Computed values

Q: What does PBE+D3(BJ) give for the (001) face of rock-salt InAs (Fm-3m) (16.9 Å film)?
A: The density of states within about 0.2 eV of the Fermi level is 0.585 states/eV per atom.